| compound | space group | functional | volume [Å³ per atom] |
|---|---|---|---|
| CsSn2F5 | I4/mmm, No. 139 | WC | 18.2 |